Simulation summary

Within r2SCAN with HSE06 band edges, S on O's site in Dy2O3 (space group Ia-3) (remark: further charges may be stable) is found to have a number of unpaired electrons (q = +4) of 0.00, a number of unpaired electrons (q = +2) of 0.00, a number of unpaired electrons (q = 0) of 0.00 and a number of unpaired electrons (q = -1) of 1.
Within r2SCAN with HSE06 band edges, Si vacancy in Ag2BeSiS4 (space group I-4) (remark: further charges may be stable) is found to have a number of unpaired electrons (q = +2) of 0.00, a number of unpaired electrons (q = +1) of 1, a number of unpaired electrons (q = 0) of 0.00, a number of unpaired electrons (q = -2) of 2, a number of unpaired electrons (q = -3) of 1 and a number of unpaired electrons (q = -4) of 0.00.
Ge$_{\mathrm{As}}$ in calcium arsenide (CaAs) (space group P$\bar{6}$2m) (4h site at (1/3, 2/3, 0.22)) was studied in r2SCAN+rVV10 with HSE06 band edges (remark: further charges may be stable), where its number of unpaired electrons (q = +1) equals 2 and its number of unpaired electrons (q = 0) equals 1.
Within r2SCAN with HSE06 band edges, Al$_{\mathrm{Hf}}$ in barium hafnium fluoride (BaHfF$_{6}$) (space group Cmme) (remark: further charges may be stable) is found to have a number of unpaired electrons (q = 0) of 1 and a number of unpaired electrons (q = -1) of 0.00.
Within r2SCAN with HSE06 band edges, Ta$_{\mathrm{i}}$ in rutile (TiO$_{2}$) (remark: further charges may be stable) is found to have a number of unpaired electrons (q = +5) of 0.00 and a number of unpaired electrons (q = +4) of 1.
Within r2SCAN with HSE06 band edges, O$_{\mathrm{F}}$ in Zr(PO$_{4}$)F (space group C2/c) (remark: further charges may be stable) is found to have a number of unpaired electrons (q = 0) of 1 and a number of unpaired electrons (q = -1) of 0.00.
Within r2SCAN with HSE06 band edges, In on Si's site in Fe3Al2Si3 (space group P-1) (site 2i at 0.46 0.59 0.65) (remark: further charges may be stable) is found to have a number of unpaired electrons (q = -1) of 0.00 and a number of unpaired electrons (q = -2) of 1.
Within r2SCAN with HSE06 band edges, Li$_{\mathrm{Ca}}$ in beta-Ca$_{3}$Al$_{2}$N$_{4}$ (4e Wyckoff site, (x, y, z) = (0, 0.1, 0.25)) is found to have a number of unpaired electrons (q = +2) of 1, a number of unpaired electrons (q = +1) of 0.00, a number of unpaired electrons (q = 0) of 1 and a number of unpaired electrons (q = -1) of 0.00.
V$_{\mathrm{Pt}}$ in sodium platinum selenide (Na$_{2}$PtSe$_{2}$) (space group Cmc2$_{1}$) was studied in r2SCAN with HSE06 band edges (remark: further charges may be stable), where its number of unpaired electrons (q = 0) equals 0.00, its number of unpaired electrons (q = -1) equals 1 and its number of unpaired electrons (q = -2) equals 0.00.
B$_{\mathrm{i}}$ in Al$_{3}$BC$_{3}$ (space group P6$_{3}$cm) was studied in r2SCAN with HSE06 band edges (remark: further charges may be stable), where its number of unpaired electrons (q = +3) equals 0.00, its number of unpaired electrons (q = +2) equals 1 and its number of unpaired electrons (q = +1) equals 0.00.
S$_{\mathrm{Se}}$ in Mg$_{5}$SeS$_{4}$ (space group I4/mmm) was studied in r2SCAN with HSE06 band edges (remark: Its formation energy is below zero at every Fermi level, so either the crystal takes up this defect in bulk, or a competing phase that would limit it isn't listed), where its number of unpaired electrons (q = +1) equals 1 and its number of unpaired electrons (q = 0) equals 0.00.
Within r2SCAN with HSE06 band edges, Al on Sn's site in Tb3CuSnS7 (space group P63) (remark: further charges may be stable) is found to have a number of unpaired electrons (q = 0) of 1 and a number of unpaired electrons (q = -1) of 0.00.
Mg$_{\mathrm{i}}$ in Mg$_{2}$BrCl$_{3}$ (space group R$\bar{3}$m) was studied in r2SCAN+rVV10 with HSE06 band edges (remark: further charges may be stable), where its number of unpaired electrons (q = +2) equals 0.00, its number of unpaired electrons (q = +1) equals 1 and its number of unpaired electrons (q = 0) equals 0.00.
Within r2SCAN with HSE06 band edges, V$_{\mathrm{Mg}}$ in magnesium cadmium zinc oxide (Mg$_{2}$CdZnO$_{4}$) (space group I$\bar{4}$2m) is found to have a number of unpaired electrons (q = +2) of 2, a number of unpaired electrons (q = -1) of 1 and a number of unpaired electrons (q = -2) of 0.00.
Within r2SCAN with HSE06 band edges, C on O's site in Mg3WO6 (space group R-3) (site 18f at 0.02 0.19 0.89) (remark: further charges may be stable) is found to have a number of unpaired electrons (q = +4) of 0.00, a number of unpaired electrons (q = +1) of 1 and a number of unpaired electrons (q = -2) of 0.00.
Within r2SCAN+rVV10 with HSE06 band edges, interstitial H in RbAuSe (space group Cmcm) is found to have a number of unpaired electrons (q = +1) of 0.00, a number of unpaired electrons (q = 0) of 1 and a number of unpaired electrons (q = -1) of 0.00.